DFT results

Q: What does HSE06 give for monoclinic AuCuI4RbTl (space group C2) (-0.5% uniaxial strain along [100]) (remark: doubtful: the k-points may have missed a band edge, or a crossing of bands)?
A: The calculated band gap Eg is 3.78 eV.

Q: What does LDA give for rhombohedral CdHgS4Zn2 (space group R3m)?
A: The calculated band gap Eg is 0.59 eV.